When MgBeS2 (space group I-42d) is calculated with derived from a search for surface states (r2SCAN) (remark: may differ on a face or cut of like energy), the semilocal Eg(surface)/Eg(bulk) is 100 %.
When RhPS (201) (space group P2_13) is calculated with DFT-r2SCAN (remark: may be polar), the γ_surf is 1.74 J m⁻².
When beta-Ca3Al2N4 is calculated with HSE06 with spin-orbit coupling, the calculated band gap is 3.75 eV.
We ran DFT-HSE06 on Cu3Mg2SbO6 (space group R-3c) and found that its calculated lowest direct bandgap is 2.53 eV, its crystal density is 5.30 g/cm3 and its energy above the convex hull of competing phases is -46 meV per atom.
We ran DFT-r2SCAN on Co5Ni (space group P-62m) and found that its V/N is 10.6 Å³ per atom.
When a neutral V_Cu center in Cu2InGaTe4 (space group I-4) is calculated with r2SCAN+rVV10, the ΔM_tot per vacancy is 0.00 Bohr magnetons.
We ran DFT-r2SCAN on Fe3Al4 (space group I4/mmm) (remark: the magnetic order is undecided) and found that its magnetic moment is 0.60 μB/atom.
We ran DFT-r2SCAN on DyMg2Cu9 (space group P6_3/mmc) and found that its shear modulus G is 47 GPa and its E is 125 GPa.
When Nd2MgSe4 (310) (space group Fd-3m) is calculated with r2SCAN+rVV10, the γ_surf is 0.68 J m⁻².
When HfTiN (0001) (space group P3m1) (slab: large) is calculated with DFT-r2SCAN, the r²SCAN ΔE_ads(F) is -3.04 eV.
We ran DFT-r2SCAN on the (01-18) surface of SrCaN (space group R3m) and found that its γ_surf is 0.63 J m⁻².
When an As_Se center in Se2O5 (space group P2_1/c) is calculated with r2SCAN+rVV10, against HSE06's band edges, the energy separation between the deepest defect level and the nearest band edge is 1.50 eV and the dopant acceptor ionisation energy from the valence-band edge is 1.50 eV.
When BaPt6B4 (space group P-3m1) is calculated with DFT-r2SCAN, the formation energy per atom is -0.50 eV per atom.
When In2Ge2O7 (space group Fd-3m) is calculated with a search for hops corrected in HSE06 (with a learned potential, which alone relaxed some or all structures), the O vacancy migration barrier for 3D diffusion (HSE06) is 0.50 eV.
When Ag2MgSiSe3S (space group Cm) is calculated with DFT-r2SCAN, the V/N is 24.2 Å³ per atom.
When CsSm2CuSe4 (130) (space group Cmcm) is calculated with DFT-r2SCAN (remark: may be polar), the γ_surf is 0.68 J m⁻².